Computed values

crystal	symmetry	theory	ΔE (vs. R-3c phase) [meV per atom]
LiNbO3 (LN)	No. 12	PBEsol	19.87
post-perovskite gallium(III) oxide	-	GFN1-xTB (tight binding)	236.1